DFT results

[PBE0-D3(BJ)] gaseous RhH(PF3)4: dipole moment = 0.43 D, HOMO energy = -7.83 eV, calculated HOMO-LUMO gap = 6.44 eV, zero-point energy = 132.1 kJ/mol, standard entropy at 298 K = 629 J/(mol K), harmonic wavenumber of the strongest infrared band = 902 cm-1
[HSE06 on r²SCAN geometries] amorphous InGaZnO4, Ga atom (bonded to 5 O; 3.68 Å from the defect) at an O vacancy (charge 0; the missing O was bonded to 1 Ga and 3 Zn; nearest metals Ga at 1.5 Å, Zn at 1.5 Å, Zn at 2.6 Å, Zn at 2.7 Å and Ga at 3.6 Å) (remark: such values missed their lab check; a learned potential made the glass): quadrupole coupling C_Q of ⁷¹Ga = 7.0 MHz
[harmonic transition-state theory on r²SCAN+rVV10//rev-vdW-DF2] reaction Mo(CH2CHCH2)Cp(CO)2* → Mo(cyclo[CCHCHCHCH])(CH2CHCH2)(CO)2* + H* on Mo(110) precovered with 1.7 CH2CHCH2 per nm², 1.75 nm² surface supercell (remark: the same calculation in rev-vdW-DF2 missed its lab check on clean surfaces' barriers; may be too fast, as any rise to the separated fragments isn't counted): log10 of the reaction probability per collision from the gas (300 °C, if the layer doesn't block it) = 0.0
[optB88-vdW//rev-vdW-DF2] SiHOC(CH3)(CHC(CH3)(O))(a) fragmentation to acac(a) + SiH(a) on (011)-oriented, Si-terminated RhSi (MnP type, axes chosen so that b < a < c), acac: acetylacetonate (remark: the same calculation in rev-vdW-DF2 missed its lab check): activation barrier from the adsorbed reactant = 1.43 eV